{"compound": "MgF₂(110) facet", "system": "reaction Mg* + DME(g) → Mg(DME)* (DME = 1,2-dimethoxyethane) at a top Mg atom (originally bonded to 5 F), 1.58 nm² cell", "method": "r2SCAN+rVV10", "remark": "not checked against measurements", "reaction energy for uptake of the ligand [eV]": -2.12}
{"compound": "the reaction CH2C(O)CHC(CH2)O* + O* → CH2C(O)CHC(CH)O* + OH* on Mo(321)", "method": "optB88-vdW//rev-vdW-DF2", "remark": "not checked against measurements", "Δ_rE for separately adsorbed species [eV]": 0.12}
{"compound": "non-crystalline In–Ga–Zn oxide with [In]:[Ga]:[Zn] = 5:1:3", "system": "In atom (bonded to 5 O; 3.60 Å from the defect) at an O vacancy holding one H (charge -1; as H on metal; the missing O was bonded to 3 In and 1 Zn; nearest metals In at 1.7 Å, Zn at 2.1 Å, In at 2.5 Å, In at 2.6 Å and In at 3.4 Å)", "method": "HSE06 on r2SCAN geometries", "remark": "such values missed their lab check, which had only other elements; a learned potential made the glass; it may ionize in a larger cell; metals trap two of the electrons, and in HSE06 such forms are almost never as stable as charge +1", "nuclear quadrupole interaction constant C_Q(¹¹⁵In) [MHz]": -188}
{"compound": "Si₀.₅Ge₀.₅(100)-(2×1) with the dangling bond of each dimer atom saturated by one H", "system": "reaction Ge-H* + Ge2H6 → Ge-GeH2(GeH3)* + H2, 1.22 nm² cell", "method": "r2SCAN+rVV10", "remark": "not checked against measurements; one random arrangement of the alloy", "energy change of reaction from isolated reactants to adsorbed products [eV]": -0.61, "overall reaction energy, separated reactants to separated products [eV]": -0.56, "desorption energy of the gaseous by-product [eV]": 0.05}